We ran DFT-r2SCAN on In3Pt3Sc2Zr in Amm2 and found that its N(E) within ~0.2 eV of EF is 0.521 states/eV per atom.

When PtNbS2Se2 in Pm (pressurized to 2 GPa) is calculated with OFR2, the N(E) within ~0.2 eV of EF is 0.499 states/eV per atom.